At the PBEsol with a finer k-mesh on r2SCAN+rVV10 geometries level, a shorted capacitor of polar (Pca21) ZrO2 (001) between Mo(110) electrodes (8 cation planes thick, bcc Mo strained to fit the film, abrupt single-domain model, polarization counted from cubic fluorite, with 1/2 H added for each outermost cation at its top interface, at the bottom electrode) (remark: the same calculation in r2SCAN+rVV10 missed its lab check; includes any change in the interface's bonding) shows a Φ$_{n}$(P away from electrode) − Φ$_{n}$(P toward electrode) of -0.02 eV. According to RPBE on r2SCAN+rVV10 geometries, a ferroelectric Pca2_1 Hf$_{0.5}$Zr$_{0.5}$O$_{2}$(001) film sandwiched between Mo(110) electrodes under short-circuit conditions (8 cation planes thick, ordered alloy, bcc Mo strained to fit the film, abrupt single-domain model, polarization counted from cubic fluorite, with Nb in place of all the outermost cations and 1/2 O added for each outermost cation at its top interface, at the top electrode) (remark: the same calculation in r2SCAN+rVV10 missed its lab check; includes any change in the interface's bonding) has a Φ$_{n}$(P away from electrode) − Φ$_{n}$(P toward electrode) of 0.31 eV. According to PBEsol on r2SCAN+rVV10 geometries, a ferroelectric Pca2_1 Hf$_{0.5}$Zr$_{0.5}$O$_{2}$(111) film sandwiched between Re(0001) electrodes under short-circuit conditions (abrupt monodomain MFM stack, ordered alloy of 6 cation layers, hcp Re strained to the ferroelectric's lattice, P with respect to cubic fluorite) (remark: the same calculation in r2SCAN+rVV10 missed its lab check; includes any change in the interface's bonding) has a Φ$_{n}$(P away from electrode) − Φ$_{n}$(P toward electrode) of -0.14 eV. At the r2SCAN+rVV10 level, WZ Al$_{0.67}$Sc$_{0.33}$N(0001) between (0001)-oriented ruthenium plates with no voltage across them (8 cation planes thick, ordered alloy with zigzag chains of the rarer cation, hcp Ru strained to fit the film, abrupt single-domain model, with 1/3 N added for each outermost cation at its top interface, at the bottom electrode) (remark: this method missed its lab check; includes any change in the interface's bonding) shows a Φ$_{n}$(P away from electrode) − Φ$_{n}$(P toward electrode) of -0.29 eV and a λ$_{eff}$ of -0.012 Å. At the PBEsol on r2SCAN+rVV10 geometries level, a shorted metal-ferroelectric-metal structure of Pca2_1 ZrO$_{2}$(001) with Ti-terminated TiN(111) as top and bottom electrodes (8 cation planes thick, rock-salt TiN strained to fit the film, abrupt single-domain model, polarization counted from cubic fluorite, with 1/2 O removed and 1/2 F added for each outermost cation at its top interface, at the bottom electrode) (remark: the same calculation in r2SCAN+rVV10 missed its lab check; a band edge is near the Fermi level in r2SCAN+rVV10, so carriers may spill into the film; electrons in the film probably pin an interface's barrier; includes any change in the interface's bonding) shows a Φ$_{n}$(P away from electrode) − Φ$_{n}$(P toward electrode) of 0.48 eV. According to RPBE on r2SCAN+rVV10 geometries, an MFM capacitor at 0 V (ferroelectric: tetragonal P4mm PbZr$_{0.5}$Ti$_{0.5}$O$_{3}$ (001), both electrodes: Al (001)) (16 cation planes thick, ending in (Zr,Ti)O2 below and PbO above, ordered alloy, fcc Al strained to fit the film, abrupt single-domain model, at the top electrode) (remark: the same calculation in r2SCAN+rVV10 missed its lab check; an electrode reconstructed; carriers spilled into the film in r2SCAN+rVV10, so barriers and fields reflect a pinned band edge, not the interface; includes any change in the interface's bonding) has a Φ$_{n}$(P away from electrode) − Φ$_{n}$(P toward electrode) of 0.41 eV. According to LDA on r2SCAN+rVV10 geometries, a shorted capacitor of wurtzite Ga0.67Sc0.33N (0001) between Ta(110) electrodes (8 cation planes thick, ordered alloy with zigzag chains of the rarer cation, bcc Ta strained to fit the film, single domain) (remark: the same calculation in r2SCAN+rVV10 missed its lab check; the electrode is strained by up to 6.4%; an interface reacted; rough, as the potential in the film isn't linear; includes any change in the interface's bonding) has a Φ$_{n}$(P away from electrode) − Φ$_{n}$(P toward electrode) of 0.12 eV. At the TASK on r2SCAN+rVV10 geometries level, a wurtzite Al$_{0.67}$Sc$_{0.33}$N(0001) thin-film capacitor with its top and bottom Mo(110) electrodes shorted together (8 cation planes thick, ordered alloy with zigzag chains of the rarer cation, bcc Mo strained to fit the film, abrupt single-domain model, with Pt in place of the metal of the electrode's first plane at its top interface, at the bottom electrode) (remark: the same calculation in r2SCAN+rVV10 missed its lab check; an electrode reconstructed; includes any change in the interface's bonding) shows a Φ$_{n}$(P away from electrode) − Φ$_{n}$(P toward electrode) of -0.34 eV. At the PBEsol on r2SCAN+rVV10 geometries level, a shorted capacitor of wurtzite Al0.67Sc0.33N (0001) on Mo(110) and under Ru(0001) (8 cation planes thick, ordered alloy with zigzag chains of the rarer cation, bcc Mo and hcp Ru strained to fit the film, abrupt single-domain model, at the bottom electrode) (remark: the same calculation in r2SCAN+rVV10 missed its lab check; includes any change in the interface's bonding) shows a Φ$_{n}$(P away from electrode) − Φ$_{n}$(P toward electrode) of -0.26 eV. According to spin-polarized r2SCAN+rVV10 on geometries relaxed without spin, a shorted capacitor of polar (Pca21) Hf0.5Zr0.5O2 (001) between V(111) electrodes (8 cation planes thick, ordered alloy, bcc V strained to fit the film, abrupt single-domain model, polarization counted from cubic fluorite) (remark: the same calculation in r2SCAN+rVV10 missed its lab check; an electrode reconstructed; includes any change in the interface's bonding) has a Φ$_{n}$(P away from electrode) − Φ$_{n}$(P toward electrode) of -0.23 eV. According to r2SCAN+rVV10, a shorted metal-ferroelectric-metal structure of Pca2_1 HfO$_{2}$(001) with N-terminated ZrN(111) as top and bottom electrodes (8 cation layers, rock-salt ZrN strained to match the film, abrupt interfaces, single domain, polarization referenced to cubic fluorite) (remark: this method missed its lab check; the electrode is strained by up to 6.9%; an electrode reconstructed; includes any change in the interface's bonding) has a Φ$_{n}$(P away from electrode) − Φ$_{n}$(P toward electrode) of -1.52 eV and a λ$_{eff}$ of -0.095 Å. According to PBEsol with a finer k-mesh on r2SCAN+rVV10 geometries, a ferroelectric Pca2_1 Hf$_{0.5}$Zr$_{0.5}$O$_{2}$(111) film sandwiched between Ru(0001) electrodes under short-circuit conditions (6 cation planes thick, ordered alloy, hcp Ru strained to fit the film, abrupt single-domain model, polarization counted from cubic fluorite, with Zn in place of all the outermost cations and 1 O removed for each outermost cation at its top interface, at the bottom electrode) (remark: the same calculation in r2SCAN+rVV10 missed its lab check; includes any change in the interface's bonding) has a Φ$_{n}$(P away from electrode) − Φ$_{n}$(P toward electrode) of -0.10 eV.